Calculated properties

| crystal | space group | system | theory | remark | E_surf [J/m^2] |
|---|---|---|---|---|---|
| rhombohedral barium titanium oxide(21-31) surface | - | - | r²SCAN | - | 1.21 |
| ilmenite-type ZnTiO3 | R-3 | (10-17) surface | r²SCAN | - | 0.84 |
| TaBe8Sn7As16 | I-4 | (103) surface | r²SCAN | - | 0.78 |
| NbZrP(101) surface | Pnma, #62 | - | r²SCAN | - | 2.10 |
| NiLi2Si(0001) surface | P63/mmc, #194 | non-spin-polarized | r²SCAN | - | 0.26 |
| MgCa3Se4(100) surface | Cmmm, #65 | - | r2SCAN+rVV10 | - | 0.54 |
| BaTaO3 | Pm-3m | (221) surface | r²SCAN | - | 1.32 |
| TiHg12Mg3S16(112) surface | I-43m, #217 | - | r2SCAN+rVV10 | perhaps lowered by a distortion | 0.42 |
| ScRh3 | Pm-3m | (221) surface | r2SCAN+rVV10 | - | 2.52 |
| SnZnCu2Te2Se2(12-1) surface | C2, #5 | - | r2SCAN+rVV10 | - | 0.53 |
| Pt8Cd | I4/mmm | (211) surface | r²SCAN | - | 1.72 |
| ZnCu2SiTeSe3(22-3) surface | Cm, #8 | - | r2SCAN+rVV10 | - | 0.56 |